Simulation summary

Mo2C in Pbcn, Cl trapped at a vacancy of C, Cl next to 6 Mo by r2SCAN → shortest Cl-Mo distance 2.25 Å, distance of Cl from the nearest ideal C site (a vacated one) 0.13 Å